Simulation summary

| compound | space group | case | theory | remark | result | observed |
|---|---|---|---|---|---|---|
| Cs2CaCdI6 | No. 164 | (10-10) surface, 14.3 Å thick | PET-OMat-S (machine-learned potential) | - | surface energy σ 0.03 J m⁻² | - |
| V3Rh5 | Amm2 | neutral V vacancy (site 2 of 3), 32-atom cell, Rh-rich | r2SCAN | doubtful: the cells may be in different spin or electronic states, so their differences needn't come from the stated change | formation enthalpy 0.65 eV | - |
| Mn11Si5 | No. 221 | neutral Si on the Mn site (next to 3 Mn and 5 Si), 32-atom host supercell | PBEsol | doubtful | DOS near EF (about ±0.4 eV) 0.871 states/eV per atom; spin polarization near the Fermi level 45.69 %; M_tot per cell 6.883 Bohr magnetons; highest spin magnetic moment among all atomic sites 2.151 Bohr magnetons | - |
| SrGa5 | No. 191 | - | vdW-DF2 | - | DOS near EF (about ±0.2 eV) 0.451 states/eV per atom | - |
| Cu3AgGa4O8 | No. 166 | - | HSE06 | - | mass per unit volume 6.508 g/cm3; average nearest-neighbour interatomic distance 1.914 angstrom; lattice parameter a 5.969 angstrom; c-axis length 17.50 angstrom; average distance d_avg from Cu to the 2 nearest atoms 1.877 angstrom | - |
| La4SSe5 | No. 71 | neutral La vacancy defect (next to 6 Se), 30-atom host supercell | PBEsol | doubtful: the moment doesn't fit the electron count, so bands are partly filled on this k-mesh | M_tot per cell 0.666 Bohr magnetons; highest spin magnetic moment among all atomic sites 0.064 Bohr magnetons | - |
| Ba2Pd3Ga4Sn | C222 | neutral H interstitial, 30-atom cell, from the pure elements | HSE06 | doubtful: it includes the strain energy of another functional's geometry | formation enthalpy -0.11 eV | - |
| ScAlN2 | No. 8 | - | LDA | - | theoretical largest spacing between adjacent energy levels near the Fermi level 0.424 eV; theoretical HOMO-LUMO gap 0.424 eV | - |
| ZrTe2 | C2/m | (010) surface, 5.8 Å film | PBEsol | - | surface energy σ 0.98 J m⁻² | - |
| CaY4Pt5 | No. 123 | - | PBEsol | - | elastic stiffness constant C33 162.9 GPa; elastic stiffness constant C44 40.04 GPa; Hill-averaged Poisson ratio 0.318; polycrystalline longitudinal sound velocity 3.853 km s⁻¹; shear sound speed (polycrystalline) 1.989 km s⁻¹; Debye temperature from elastic constants 241.8 K | - |
| CaMnSb2 | No. 129 | (100) surface, 4.3 Å thick | HISS | not the ground state | magnetic moment per atom 1.22 Bohr magnetons per atom | - |
| Ti4MoWP4 | P4/m | - | r2SCAN | - | mass per unit volume 7.017 g/cm3; average nearest-neighbour interatomic distance 2.483 angstrom; lattice parameter a 6.398 angstrom; c-axis length 3.440 angstrom; average distance d_avg from W to the 4 nearest atoms 2.475 angstrom; average distance d_avg from Mo to the 4 nearest atoms 2.469 angstrom | - |
| Mn | R-3m | (0001) surface, 9.9 Å film | vdW-DF-cx | - | workfunction 4.88 eV | Mn (I-43m): work function 3.83 eV (recommended value) |
| Co2Al5 | No. 194 | - | TASK | doubtful: the average over energy may be far from the value at the Fermi level itself, and can even change the other way | DOS near EF (about ±0.4 eV) 0.229 states/eV per atom | - |
| NbV4Ru | No. 38 | - | r2SCAN | - | DOS near EF (about ±0.4 eV) 0.969 states/eV per atom; alloy formation enthalpy from the Cmmm parent compounds Nb5Ru and V5Ru 41.36 meV/atom | - |
| Ba4BiSe2 | No. 141 | neutral Se vacancy defect, 28-atom host supercell | HSE06 | doubtful: the average over energy may be far from the value at the Fermi level itself, and can even change the other way | DOS near EF (about ±0.4 eV) 0.649 states/eV per atom | - |
| RuIrS4 | No. 14 | - | revTPSS | doubtful: it includes the strain energy of another functional's geometry | E_f -0.37 eV/atom | - |
| LiZn2GaSe4 | No. 121 | - | r2SCAN | - | polycrystalline shear modulus in the Voigt-Reuss-Hill approximation 25.10 GPa; Hill Young's modulus EH 64.96 GPa; elastic stiffness constant C11 73.11 GPa; elastic stiffness constant C12 39.40 GPa; elastic stiffness constant C13 43.50 GPa; elastic stiffness constant C33 74.81 GPa | - |
| RbNaO | No. 129 | (100) surface, 10.1 Å thick | r2SCAN | - | theoretical bandgap 1.37 eV | - |
| α-Zn3P2 | - | Ir atom occupying a Zn lattice site (site 1 of 3), on 1 of 24 sublattice sites | r2SCAN | - | energy of substitution 1.33 eV | - |
| Y5Au4Al | No. 123 | (110) surface, 5.0 Å thick | HSE06 | - | workfunction 3.34 eV | - |
| HfCuZn | No. 157 | Mg atom occupying a Zn lattice site, on 1 of 9 sublattice sites | LDA | doubtful: it includes the strain energy of another functional's geometry | energy of substitution 0.78 eV | - |
| Ag3InSn2 | No. 63 | (010) surface, 4.3 Å thick | HSEsol | - | DOS near EF (about ±0.2 eV) 0.368 states/eV per atom | - |
| MoP | No. 156 | Cu atom occupying a Mo lattice site, on 1 of 18 sublattice sites | r2SCAN | - | lattice parameter a 3.240 angstrom; c-axis length 3.178 angstrom; average bond length at the dopant site (6 nearest neighbors) 2.474 angstrom; relative change in volume per atom 0.157 % | - |
| AgGaBr2I2 | P1 | neutral Ga-on-Br antisite (site 1 of 2), 30-atom cell | RS-DDH+SOC | - | theoretical largest spacing between adjacent energy levels near the Fermi level 3.584 eV; theoretical HOMO-LUMO gap 3.584 eV | - |
| Nb5Ga3 | - | thin film exposing the (101) face, with a thickness of about 11 Å | PBEsol | - | workfunction 4.10 eV | - |
| ZrTiCo2Ge2 | Cm | - | r2SCAN | - | DOS near EF (about ±0.4 eV) 0.721 states/eV per atom; alloy formation enthalpy from the P63mc parent compounds TiCoGe and ZrCoGe -4.115 meV/atom | - |
| Ca2LuSbO6 | No. 148 | - | PBEsol | - | elastic stiffness constant C13 79.21 GPa; elastic stiffness constant C33 207.6 GPa; elastic stiffness constant C44 75.22 GPa; Hill-averaged Poisson ratio 0.269; polycrystalline longitudinal sound velocity 6.380 km s⁻¹; shear sound speed (polycrystalline) 3.589 km s⁻¹ | - |
| AgSnCl3 | No. 148 | (0001) surface, 12.0 Å thick | AM05 | - | surface energy σ 0.00 J m⁻² | - |
| Ir5Rh4 | No. 139 | (100) surface, 16.1 Å thick | PBEsol | - | theoretical bandgap 0.00 eV | - |
| Y2RhGa3 | No. 194 | - | PBEsol | - | lowest optical-branch frequency at the BZ center (negative for an imaginary mode) 82.69 cm^-1 | - |
| Hf3AlN2 | No. 194 | neutral Hf on the Al site, 48-atom host supercell | r2SCAN | - | DOS near EF (about ±0.4 eV) 0.297 states/eV per atom | - |